Simulation summary

Calculations on a N-on-O substitution next to a W-on-Hf substitution (NO–WHf) in ZrHfO₄ in Pc (C1-symmetry defect of charge +3 at a 3-fold coordinated oxygen site, polar orthorhombic structure with alternating (001) layers of hafnium and zirconium) with RPBE at r²SCAN's lattice (remark: the structure may be metastable in r2SCAN) yield a d(N–O) at the defect of 1.472 angstrom.
With DFT (r2SCAN), we obtain for a N-on-O substitution next to a Sr-on-Zr substitution (NO–SrZr) in monoclinic ZrO₂ in P2₁/c (defect charge -1, O site with CN = 3, C1 point symmetry) a d(N–O) at the defect of 1.521 angstrom and a total spin magnetic moment of 0 μ_B.
Calculations on a N-on-O substitution next to a Zr-on-Hf substitution (NO–ZrHf) in orthorhombic HfO₂ in Pca2₁ (defect charge +1, O site with CN = 3, C1 point symmetry) with HSE06 at r²SCAN's lattice (remark: the structure may be metastable in r2SCAN) yield a d(N–O) at the defect of 1.502 angstrom.